Calculated properties

Task: estimate the r2SCAN+U result for orthorhombic Li<sub>2</sub>Mn<sub>2</sub>S<sub>3</sub>O<sub>12</sub> (Pbcn, No. 60).
Answer: shear modulus G 27 GPa and elastic modulus 72 GPa

Q: What does r2SCAN give for the (010) surface of Mn2Ir (Cmmm)?
A: The work function is 4.5 eV.

Task: estimate the HSE06 result for Mg2SiO3(OH)2 (P31m).
Answer: calculated lowest direct bandgap 5.61 eV

Q: What does r2SCAN+rVV10 give for orthorhombic TaNF<sub>2</sub> (Imma, No. 74)?
A: The density is 8.18 g/cm³, the signed distance to the hull of all other phases (positive above) is 74 meV/atom and the E<sub>coh</sub> per atom is 6.27 eV per atom.

Q: What does r2SCAN give for TaMoFe4 (P63mc)?
A: The shear modulus G is 113 GPa and the elastic modulus is 284 GPa.

Task: estimate the r2SCAN+rVV10 result for orthorhombic MgGe<sub>2</sub>Se<sub>5</sub> (P222<sub>1</sub>, No. 17).
Answer: net magnetization 0.0 μ_B/atom

Task: estimate the r2SCAN result for triclinic VTa<sub>2</sub>N<sub>5</sub> (P-1, No. 2).
Answer: net magnetization 0.0 μ_B/atom

Task: estimate the r2SCAN result for Ag2PtZrO5 (C2/m).
Answer: average volume per atom 16 Å³ per atom

Q: What does r2SCAN give for monoclinic NbSc<sub>2</sub>O<sub>5</sub> (P2<sub>1</sub>/c, No. 14)?
A: The calculated lowest direct bandgap is 1.33 eV.

Q: What does r2SCAN give for MgCo3Zn2 (P-62m)?
A: The net magnetization is 0.8 μ_B/atom.

Task: estimate the PBEsol result for orthorhombic NbZrTh<sub>2</sub>Sb<sub>2</sub> (Immm, No. 71).
Answer: shear modulus G 40 GPa and elastic modulus 106 GPa

Q: What does PBEsol+DMFT at 600 K with a fixed double counting, paramagnetic give for triclinic GaFe<sub>2</sub>Y<sub>2</sub>Ge<sub>2</sub>Si (P1, No. 1) (double counting: fixed, bands: pbesol, kelvin: 600)?
A: The DMFT spectral gap in the paramagnetic state is 0.0 eV, the DMFT mass enhancement 1/Z is 2.30, the Sommerfeld coefficient γ per formula unit from DMFT is 47.7 mJ/(mol K²), the largest long-lived local moment along one axis in paramagnetic DMFT is 1.22 μ_B and the maximum instantaneous local moment along a single axis (DMFT) is 2.07 μ_B.

Q: What does r2SCAN give for orthorhombic Pt<sub>4</sub>Si (Cmmm, No. 65)?
A: The enthalpy of formation is -0.5 eV per atom.

Q: What does r2SCAN give for orthorhombic Nb<sub>4</sub>CrBa<sub>2</sub>O<sub>9</sub> (Pmmm, No. 47)?
A: The maximum local magnetic moment is 1.75 μ_B, the saturation magnetization is 0.00 T, the Fermi-level spin polarization magnitude is 0.00 % and the ferromagnetic stabilization energy relative to the lowest competing magnetic order is -31 meV per magnetic atom.

Task: estimate the PBEsol result for the (11-26) surface of rhombohedral BeMn<sub>3</sub>Nb<sub>2</sub> (R-3m, No. 166) (non-spin-polarized).
Answer: γ<sub>surf</sub> 3.3 J m-2

Q: What does r2SCAN give for tetragonal AlCo<sub>2</sub>Hf<sub>2</sub> (P4/mbm, No. 127)?
A: The density is 10.44 g/cm³, the signed distance to the hull of all other phases (positive above) is 112 meV/atom, the E<sub>coh</sub> per atom is 5.53 eV per atom and the electronic density of states at the Fermi level N(E<sub>F</sub>) is 0.69 per eV per atom.

Task: estimate the r2SCAN+rVV10 result for orthorhombic ZrRhTe<sub>4</sub> (Pmn2<sub>1</sub>, No. 31).
Answer: density 7.04 g/cm³, E<sub>coh</sub> per atom 4.32 eV per atom and electronic density of states at the Fermi level N(E<sub>F</sub>) 0.435 per eV per atom

Q: What does r2SCAN give for LiPbMnTa2S5 (P3m1)?
A: The turn angle per unit length of the magnetic spiral is 711 ° per nm, the spin-spiral period length 2π/q is 5 Å and the angular deviation δθ from collinearity for the nearest twisted spin pair in the magnetic spiral is 60 °.

Task: estimate the r2SCAN, at 300 K with vibrations result for monoclinic Mo<sub>3</sub>TiB<sub>8</sub> (P2<sub>1</sub>/m, No. 11).
Answer: V(300 K) from r2SCAN with phonon contributions 8.95 Å³ per atom

Task: estimate the r2SCAN+rVV10 result for rhombohedral nickel selenide (R3m, No. 160) (remark: the magnetic order is undecided).
Answer: net magnetization 0.0 μ_B/atom

Q: What does diffusion Monte Carlo on cohesion (with LDA's fixed nodes, against r2SCAN) give for rocksalt strontium oxide (Fm-3m, No. 225)?
A: The cohesive energy correction ΔE<sub>coh</sub> from diffusion quantum Monte Carlo is -0.06 eV per atom.

Q: What does HSE06 give for W10O3N15 (Cm)?
A: The E (HSE06) is 476 GPa and the HSE06 shear modulus G is 195 GPa.

Task: estimate the r2SCAN+rVV10 result for monoclinic IrRuTeO<sub>6</sub> (P2<sub>1</sub>, No. 4).
Answer: enthalpy of formation -1.1 eV per atom

Q: What does r2SCAN give for orthorhombic Al<sub>2</sub>Ga<sub>2</sub>Zn<sub>3</sub>Mn<sub>4</sub>Mo<sub>2</sub>B<sub>2</sub> (Cmmm, No. 65)?
A: The enthalpy of formation is -0.2 eV per atom.